First-principles data

| Formula | Case | Theory | Remark | Result |
|---|---|---|---|---|
| gas-phase reaction TaF4(NEt2) → TaHF4 + EtN=CHMe | - | CCSD(T)//PBE0-D3(BJ) | not checked against measurements; the saddle lies below the separated products | enthalpy of activation at 298 K (one step) 171.3 kJ mol⁻¹ |
| the gas-phase reaction HF + Si(OH)3(Si(OH)3) → SiH(OH)3 + SiF(OH)3 | second reactant: a molecular model of an oxygen vacancy, which is an Si-Si bond; surface modeled: silica | CCSD(T)//ωB97X-D3(BJ) | not checked against measurements | enthalpy of activation at 298 K (singlet pathway, from separated reactants) 115.5 kJ mol⁻¹ |
| RhH(acac)(NH2) formation from Rh(acac) and NH3 via gas-phase oxidative addition | acac: acetylacetonate | r2SCAN-D4//ωB97X-D3(BJ) | the same calculation in ωB97M-V missed its lab check on activation energies; a ground state's spin is unsure | enthalpy barrier at 298 K with respect to the free reactants on the triplet potential energy surface -37.9 kJ mol⁻¹ |
| silyl-transfer reaction SiH2I2 + SiH4 → SiH3SiH2I + HI in the gas phase | - | r2SCAN-D4//ωB97X-D3(BJ) | not checked against measurements | enthalpy of activation at 298 K (singlet pathway, from separated reactants) 176.0 kJ mol⁻¹ |
| the gas-phase oxidative addition PtCl2(CO) + HI → PtHCl2I(CO) | - | r2SCAN-D4//ωB97X-D3(BJ) | the same calculation in ωB97M-V missed its lab check on activation energies; the saddle lies below the product | enthalpy of activation at 298 K (singlet pathway, from separated reactants) -46.8 kJ mol⁻¹ |
| gas-phase reaction Si(NHMe)4 → SiH(NHMe)3 + HN=CH2 | - | CCSD(T)//PBE0-D3(BJ) | not checked against measurements | enthalpy of activation at 298 K (one step) 331.6 kJ mol⁻¹ |
| the gas-phase ligand exchange TiCl4 + Si2H6 → TiHCl3 + SiH3SiH2Cl | - | r2SCAN-D4//ωB97X-D3(BJ) | not checked against measurements | enthalpy of activation at 298 K (singlet pathway, from separated reactants) 116.2 kJ mol⁻¹ |
| gas-phase reaction InH2(NiPr2) → InH3 + iPrN=CMe2 | - | PBE0-D3(BJ) | not checked against measurements | enthalpy of activation at 298 K (one step) 115.9 kJ mol⁻¹; S_TS − S_reactants at 298 K and 1 bar, single step -7 J/(mol K) |